Calculated properties

1. C₄H₁₂AuN₂O₆ in C2/c, monoclinic, on the lattice of C4H12CuN2O6: rVV10 mean NN distance 1.142 Å, Au-site bond length averaged over the 4 nearest neighbours 2.256 Å
2. InNaSe₂ in R-3m, rhombohedral, on the lattice of NaInS2: GGA-PBEsol mean NN distance 2.719 Å, Se-site bond length averaged over the 6 nearest neighbours 2.752 Å
3. Rh₈Mo in I4/mmm, tetragonal, -3% biaxial strain in the (001) plane, other dimensions held: r²SCAN mean NN distance 2.593 Å, shortest Mo–neighbor distance in the first coordination shell 2.604 Å, first-shell Mo bond distance (max.) 2.639 Å
4. Ba3Sr2CaPd3Ag3 in C2, +2% biaxial strain in the (100) plane, other dimensions held: r²SCAN mean NN distance 3.072 Å, shortest Ca–neighbor distance in the first coordination shell 3.159 Å, first-shell Ca bond distance (max.) 3.665 Å
5. In₃NaP₂Te₂ in P-4m2, tetragonal, on the lattice of AgIn3P2Te2: GGA-PBEsol mean NN distance 2.620 Å, Na-site bond length averaged over the 4 nearest neighbours 2.873 Å
6. BiNiF₅ in C2/c, monoclinic, spins up-up-down-down: GGA-PBEsol mean NN distance 2.015 Å
7. PdCu2Te6 in P-31m, +1.5% biaxial strain in the (0001) plane, other dimensions held: r²SCAN mean NN distance 2.722 Å, shortest Cu–neighbor distance in the first coordination shell 2.734 Å, first-shell Cu bond distance (max.) 2.734 Å
8. ZnFeMnMo in F-43m, cubic, -4.5% biaxial strain in the (001) plane, other dimensions held: GGA-PBEsol mean NN distance 2.432 Å, shortest Mn–neighbor distance in the first coordination shell 2.432 Å, first-shell Mn bond distance (max.) 2.432 Å
9. SnZn₂Ag₄SiO₈ in P1, triclinic, -2.4% biaxial strain in the (100) plane, other dimensions held: HSE mean NN distance 1.933 Å, shortest Sn–neighbor distance in the first coordination shell 1.932 Å, first-shell Sn bond distance (max.) 1.943 Å
10. SnPu₃ in P4mm, tetragonal, +1.5% biaxial strain in the (100) plane, other dimensions held: GGA-PBEsol mean NN distance 3.205 Å, shortest Pu–neighbor distance in the first coordination shell 3.189 Å, first-shell Pu bond distance (max.) 3.318 Å
11. fcc Rn: HSE06+D3 (remark: doubtful: two programs disagree under rVV10) mean NN distance 4.780 Å, lattice parameter a 6.760 Å, Rn-site bond length averaged over the 12 nearest neighbours 4.780 Å
12. CdCO₃ in R-3c, rhombohedral, on the lattice of ZnCO3: GGA-PBEsol mean NN distance 1.437 Å, Cd-site bond length averaged over the 6 nearest neighbours 2.118 Å
13. LaClAt₂ in R3m, rhombohedral, +3% biaxial strain in the (0001) plane, other dimensions held: HSE06+D3 mean NN distance 3.240 Å, shortest Cl–neighbor distance in the first coordination shell 2.892 Å, first-shell Cl bond distance (max.) 2.892 Å
14. Ru4Si3Ge in R3, +2.4% uniaxial strain along [1-100], other dimensions held: HSE mean NN distance 2.390 Å, shortest Ge–neighbor distance in the first coordination shell 2.406 Å, first-shell Ge bond distance (max.) 3.012 Å
15. Ni₃RuLa₄ in Pmm2, orthorhombic, on the lattice of La4RuAu3: GGA-PBEsol mean NN distance 2.693 Å, Ni-site bond length averaged over the 9 nearest neighbours 3.024 Å
16. NiWO4 in P2/c, spins 90° spiral: GGA-PBEsol mean NN distance 1.878 Å
17. C₈H₅ClN₄ in P-1, triclinic, +1% biaxial strain in the (001) plane, other dimensions held: r²SCAN+D3(BJ) mean NN distance 1.219 Å, shortest C–neighbor distance in the first coordination shell 1.081 Å, first-shell C bond distance (max.) 1.472 Å
18. PtGeF₄ in Pmn2₁, orthorhombic, on the lattice of NiGeF4: GGA-PBEsol mean NN distance 1.976 Å, Pt-site bond length averaged over the 6 nearest neighbours 2.205 Å
19. In₂Li₃ in R-3m, rhombohedral, +1% biaxial strain in the (0001) plane, other dimensions held: r²SCAN mean NN distance 2.851 Å, first-shell Li bond distance (max.) 3.323 Å
20. Zn₃Be₃S₄Te₂ in P3m1, trigonal, +1.5% biaxial strain in the (0001) plane, other dimensions held: HSE mean NN distance 2.272 Å, shortest Zn–neighbor distance in the first coordination shell 2.352 Å, first-shell Zn bond distance (max.) 2.656 Å
21. Ni₆CrAs in P4/mmm, tetragonal, on the lattice of CrNi6Sb: r²SCAN mean NN distance 2.547 Å, As-site bond length averaged over the 12 nearest neighbours 2.550 Å
22. β-cristobalite SiO2 in I-42d, +2.4% biaxial strain in the (100) plane, other dimensions held: HSE mean NN distance 1.610 Å, shortest O–neighbor distance in the first coordination shell 1.607 Å, first-shell O bond distance (max.) 1.614 Å
23. Ag₈Au in I4/mmm, tetragonal, +1.5% biaxial strain in the (001) plane, other dimensions held: r²SCAN mean NN distance 2.923 Å, shortest Ag–neighbor distance in the first coordination shell 2.922 Å, first-shell Ag bond distance (max.) 2.957 Å
24. GaV₂C MAX phase, +2% biaxial strain in the (0001) plane, other dimensions held: r²SCAN mean NN distance 2.204 Å, shortest Ga–neighbor distance in the first coordination shell 2.725 Å, first-shell Ga bond distance (max.) 2.976 Å